First-principles data

Compound; Symmetry; Case; Functional; Remark; net magnetic moment μ [μ_B/atom]
Co3Pt4Ni; I4/mmm; (100) face, 3.8 Å thick; HSE06 hybrid DFT; -; 1.24
MnGeSe4; P2/m; -; HSE06 hybrid DFT; -; 0.47
ScFeCo2Sb2; Pmn21; (010) surface, 8.2 Å film; DFT (PBEsol); -; 0.52
MnFe4; R-3m; (0001) surface, 12.1 Å film; r2SCAN meta-GGA; -; 2.88
CoPd2; I4/mmm; -; r2SCAN+rVV10; -; 0.91
CrP4 (chromium tetraphosphide); -; thin (001)-oriented layer, thickness ~11 Å, As replacing the outermost P atoms; r2SCAN meta-GGA; doubtful; 0.17
Fe3PtNi2; -; thin (110)-oriented layer, roughly 7 angstroms thick, using the ordered phase's crystallographic axes, outermost iron atoms replaced by manganese; HSE06 hybrid DFT; -; 2.17
CrAlF6; R-3; (11-20) face, 12.4 Å thick; HLE16; -; 0.38
Cr5NiS8; P-1; -; DFT (PBEsol); not the ground state; 0.81
MnFe2Ga; Immm; (100) surface, 8.8 Å film; DFT (PBEsol); -; 1.69
TbHg; Pm-3m; (110) face, 5.2 Å thick; r2SCAN meta-GGA; -; 3.33
ZrMoO4; Cmmm; (100) face, 6.7 Å thick; DFT (PBEsol); -; 0.33
KCrS2; P-3m1; (10-10) surface, 9.3 Å film; DFT (PBEsol); -; 0.75
Ti2Cu3; I4/mmm; -; DFT-LDA; -; 0.00
Fe3As; P6_3/mmc; -; PBEsol+SOC; -; 1.48
PuOBr (plutonium(III) oxybromide); P4/nmm; (100) face, 10.1 Å thick; HSE06 hybrid DFT; -; 1.67